First-principles data

GeSi2 (P3m1), neutral vacancy on the Si sublattice (VSi) (site 4 of 8), 48-atom cell | DFT-PBEsol | average outward displacement of the defect's nearest neighbors: -0.314 Å | largest atomic shift in the host crystal: 0.431 Å
SnGe2SeTe2 (Cm), Ga replacing Ge (GaGe) (site 1 of 2), 1 in 8 | DFT-PBEsol | energy of substitution: -0.2 eV